Mg5STe4 (space group I-4m2) was studied in r²SCAN50, where its calculated energy band gap equals 5.33 eV.
Within r2SCAN, CdZn4S4Se (space group I-4m2) (remark: without LO-TO splitting) is found to have a highest phonon wavenumber at q = 0 (without LO–TO splitting) of 324 cm⁻¹.
TiPdAl (space group #194) was studied in RPA@r²SCAN, where its formation energy from the elements equals -0.69 eV atom⁻¹.
Mg2Zn2S3Se (space group Pm) was studied in PBEsol+D3(BJ), where its calculated energy band gap equals 2.32 eV.
Within LDA, AlGaO2Cl2 (space group Pmm2) (remark: without LO-TO splitting) is found to have a highest phonon wavenumber at q = 0 (without LO–TO splitting) of 782 cm⁻¹.
Bi₂STeCl₂ (space group #156) (under uniaxial strain of +1% in the [0001] direction) was studied in r²SCAN+D3(BJ)-ATM, where its atomic volume equals 31.0 Å³/atom.
Al₂SSe₂ (space group #9) (biaxially strained by +2% in the (010) plane) was studied in TASK, where its calculated minimum direct band gap equals 4.456 eV.
NbNi₃ (space group #223) was studied in HISS, where its DOS within ~0.2 eV of EF equals 0.441 states/eV per atom.
MgCdSi2P4 (space group I-4) (-2.4% biaxial strain in the (001) plane) was studied in r2SCAN (remark: without LO-TO splitting), where its highest phonon wavenumber at q = 0 (without LO–TO splitting) equals 487 cm⁻¹.
Within r2SCAN, Hg₅SSe₃Te (space group #160) is found to have a formation energy from the elements of -0.22 eV atom⁻¹.
CaLaAgS₃ (space group #11) was studied in PBEsol (remark: doubtful), where its static dielectric constant equals 15.8.
Within rev-vdW-DF2, YTeI (space group #59) (remark: doubtful) is found to have a directionally averaged hole effective mass (harmonic mean) of 0.404 m_e.
Na₂LaBiTe₄ (space group #10) was studied in r2SCAN, where its formation energy from the elements equals -1.15 eV atom⁻¹.
Ti₆Al₂N (space group #164) was studied in PBEsol (remark: without LO-TO splitting), where its highest phonon wavenumber at q = 0 (without LO–TO splitting) equals 586 cm⁻¹.
Within r2SCAN, BaLaCu₂Sn₂ (space group #164) is found to have an atomic volume of 27.3 Å³/atom.
LiF₂H (space group #194) was studied in r2SCAN, where its atomic volume equals 8.3 Å³/atom.